DFT results

monoclinic zirconium dioxide (No. 14), Ar interstitial defect, best-case growth conditions for incorporation, μ_Ar = 0 eV with the elemental standard state as zero
functional: r²SCAN with HSE06 band edges
remark: a lower state may be missing; an unsure finite-size correction; not checked against measurements
formation energy at the VBM for charge state +4: 3.57 eV
formation energy at the VBM for charge state +3: 4.00 eV

alpha-aluminum oxide (No. 167), Ag dopant on an Al site, atoms exchanged with reservoirs of the pure elements
functional: HSE06
remark: not checked against measurements
formation energy at the VBM for charge state -2: 17.05 eV

wurtzite BeO (P63mc), interstitial Zn, in the growth that favours it most, with chemical potentials relative to the elements of 0 eV for Zn
functional: r²SCAN with HSE06 band edges
remark: a lower state may be missing; the guest may have taken a host atom's site; not checked against measurements
formation energy at the VBM for charge state +2: -0.98 eV
formation energy at the VBM for charge state +1: 4.71 eV
defect formation energy E^f for a mid-gap Fermi level: 8.59 eV

zinc-blende aluminum arsenide, F dopant on an As site, dopant-favourable growth limit, (Δμ_F, Δμ_As) = (-5.17, -1.25) eV with respect to the elements
functional: r²SCAN with HSE06 band edges
remark: an unsure finite-size correction; not checked against measurements
formation energy at the VBM for charge state -3: 10.08 eV

cadmoselite (cadmium selenide), Ru interstitial defect, best-case growth conditions for incorporation, μ_Ru = 0 eV with the elemental standard state as zero
functional: r²SCAN+rVV10 with HSE06 band edges
remark: a lower state may be missing; an unsure finite-size correction; not checked against measurements
formation energy at the VBM for charge state +4: 2.29 eV
formation energy at the VBM for charge state +3: 1.65 eV

wurtzite InN (P63mc), S on N's site, with chemical potentials relative to the elements of -1.41 eV for S and -0.2 eV for N
functional: r²SCAN with HSE06 band edges
remark: an unsure finite-size correction; not converged with the cell's size; not checked against measurements
formation energy at the VBM for charge state +1: -1.00 eV
defect formation energy E^f for a mid-gap Fermi level: -0.66 eV

rutile MgF2 (P42/mnm), interstitial P, with the pure elements as reservoirs
functional: HSE06
remark: a lower state may be missing; not checked against measurements
formation energy at the VBM for charge state -1: 14.00 eV
formation energy at the VBM for charge state -3: 30.48 eV

wurtzite CdS (P63mc), Ru on Cd's site, in the growth that favours it most, with chemical potentials relative to the elements of 0 eV for Ru and -0.46 eV for Cd
functional: r²SCAN+rVV10 with HSE06 band edges
remark: not checked against measurements
formation energy at the VBM for charge state +2: 0.58 eV
formation energy at the VBM for charge state +1: 1.38 eV
formation energy at the VBM for charge state 0: 2.66 eV
formation energy at the VBM for charge state -1: 4.87 eV
defect formation energy E^f for a mid-gap Fermi level: 2.50 eV

CuAu-ordered GaAlAs2 (P-4m2), Bi on As's site, an ordered alloy, in the growth that favours it most, with chemical potentials relative to the elements of 0 eV for Bi and -0.85 eV for As
functional: r²SCAN with HSE06 band edges
remark: the defect may not keep this charge in a larger cell; not checked against measurements
formation energy at the VBM for charge state +2: 1.13 eV
formation energy at the VBM for charge state +1: 0.82 eV

4H-silicon carbide, Cr dopant on a Si site, Wyckoff 2b site with 4 C neighbours, mean distance 1.89 Å, under the most favourable growth conditions, Δμ_Cr = -0.01 eV and Δμ_Si = -0.59 eV relative to the elemental phases
functional: r²SCAN with HSE06 band edges
remark: not checked against measurements
formation energy at the VBM for charge state +2: 1.22 eV
formation energy at the VBM for charge state +1: 1.32 eV
formation energy at the VBM for charge state 0: 1.81 eV
formation energy at the VBM for charge state -1: 4.49 eV
formation energy at the VBM for charge state -2: 7.74 eV
defect formation energy E^f for a mid-gap Fermi level: 1.81 eV

ZnInGaO4 (R3m), Na on In's site, in the growth that favours it most, with chemical potentials relative to the elements of -2.34 eV for Na and -2.98 eV for In
functional: r²SCAN with HSE06 band edges
remark: not checked against measurements
formation energy at the VBM for charge state 0: 4.70 eV
formation energy at the VBM for charge state -2: 6.10 eV
defect formation energy E^f for a mid-gap Fermi level: 3.08 eV

alpha-silicon nitride, Ce dopant on a Si site, Wyckoff 6c, CN = 4 (N), d_avg = 1.74 Å, growth conditions minimizing the formation energy, with μ_Ce − μ_Ce(element) = -3.1 eV and μ_Si − μ_Si(element) = -1.6 eV
functional: r²SCAN with HSE06 band edges
remark: not converged with the cell's size; an unsure finite-size correction; not checked against measurements
formation energy at the VBM for charge state -3: 19.02 eV
formation energy at the VBM for charge state -4: 25.61 eV

1T-hafnium disulfide, Sc dopant on a Hf site, dopant-favourable growth limit, (Δμ_Sc, Δμ_Hf) = (-5.31, -5.1) eV with respect to the elements
functional: r²SCAN+rVV10 with HSE06 band edges + a hydrogenic model with r²SCAN's band mass
remark: not checked against measurements
formation energy at the VBM for charge state 0: 1.12 eV

Al7BN8 (No. 8), Mo dopant on an Al site, ordered alloy, Wyckoff position 4b coordinated by 4 N atoms at 1.90 Å on average, using elemental reservoirs
functional: HSE06
remark: a hybrid suits this metal reservoir poorly; not checked against measurements
formation energy at the VBM for charge state -1: 8.78 eV
formation energy at the VBM for charge state -2: 12.82 eV
formation energy at the VBM for charge state -3: 17.82 eV

C (Fd-3m), interstitial Al, in the growth that favours it most, with chemical potentials relative to the elements of -0.47 eV for Al
functional: r²SCAN with HSE06 band edges
remark: a lower state may be missing; not converged with the cell's size; not checked against measurements
formation energy at the VBM for charge state -1: 20.72 eV
formation energy at the VBM for charge state -2: 25.29 eV
defect formation energy E^f for a mid-gap Fermi level: 18.07 eV

zinc-blende aluminum phosphide, Ga dopant on an Al site, dopant-favourable growth limit, (Δμ_Ga, Δμ_Al) = (-1.05, -1.49) eV with respect to the elements
functional: r²SCAN with HSE06 band edges
remark: not checked against measurements
formation energy at the VBM for charge state 0: 0.02 eV
defect formation energy E^f for a mid-gap Fermi level: 0.02 eV

2H-WSe2 (P63/mmc), interstitial Si, in the growth that favours it most, with chemical potentials relative to the elements of -0.22 eV for Si
functional: r²SCAN+rVV10 with HSE06 band edges
remark: a lower state may be missing; not checked against measurements
formation energy at the VBM for charge state +2: 2.85 eV
formation energy at the VBM for charge state +1: 3.67 eV
formation energy at the VBM for charge state 0: 4.37 eV
formation energy at the VBM for charge state -1: 5.15 eV
formation energy at the VBM for charge state -2: 6.02 eV
defect formation energy E^f for a mid-gap Fermi level: 4.35 eV

rutile TiO2 (P42/mnm), interstitial Ta, in the growth that favours it most, with chemical potentials relative to the elements of -1.66 eV for Ta
functional: r²SCAN with HSE06 band edges
remark: a lower state may be missing; an unsure finite-size correction; the guest may have taken a host atom's site; not checked against measurements
formation energy at the VBM for charge state +5: -13.52 eV
defect formation energy E^f for a mid-gap Fermi level: -5.08 eV

HZO (HfZrO4) (No. 2), C dopant on an O site, at the 2i position of the ordered alloy, a site surrounded by 1 Hf, 2 Zr and 1 O atoms at 2.20 Å on average, with chemical potentials set to their elemental values
functional: HSE06
remark: not checked against measurements
formation energy at the VBM for charge state 0: 9.20 eV
formation energy at the VBM for charge state -1: 12.46 eV
formation energy at the VBM for charge state -2: 15.88 eV

alpha-arsenic tritelluride, Al dopant on an As site, Wyckoff 4i, first shell of 6 Te, mean neighbour distance 2.88 Å, at the chemical-potential limit most favourable to the defect (Al: -1.31 eV, As: 0 eV, zero = pure element)
functional: r²SCAN+rVV10 with HSE06 band edges
remark: not checked against measurements
formation energy at the VBM for charge state 0: 0.10 eV
defect formation energy E^f for a mid-gap Fermi level: 0.10 eV

magnesium aluminate spinel (No. 227), Ge dopant on an Al site, dopant-favourable growth limit, (Δμ_Ge, Δμ_Al) = (0, -4.13) eV with respect to the elements
functional: r²SCAN with HSE06 band edges
remark: not checked against measurements
formation energy at the VBM for charge state +1: -3.44 eV
formation energy at the VBM for charge state 0: 2.38 eV
formation energy at the VBM for charge state -1: 7.48 eV
defect formation energy E^f for a mid-gap Fermi level: 0.15 eV

B-niobium(V) oxide (No. 15), Ru interstitial defect, atoms exchanged with reservoirs of the pure elements
functional: HSE06
remark: a lower state may be missing; a hybrid suits this metal reservoir poorly; not checked against measurements
formation energy at the VBM for charge state +1: -1.42 eV

indium antimonide-I, Cl interstitial defect, best-case growth conditions for incorporation, μ_Cl = -1.81 eV with the elemental standard state as zero
functional: r²SCAN+rVV10 with HSE06 band edges
remark: an unsure finite-size correction; a lower state may be missing; not checked against measurements
formation energy at the VBM for charge state +1: 1.47 eV
formation energy at the VBM for charge state -1: 2.56 eV
defect formation energy E^f for a mid-gap Fermi level: 1.65 eV

hexagonal lanthana, Ta interstitial defect, best-case growth conditions for incorporation, μ_Ta = 0 eV with the elemental standard state as zero
functional: r²SCAN with HSE06 band edges
remark: a lower state may be missing; an unsure finite-size correction; not checked against measurements
formation energy at the VBM for charge state +5: -12.48 eV
formation energy at the VBM for charge state +4: -9.01 eV
defect formation energy E^f for a mid-gap Fermi level: 0.73 eV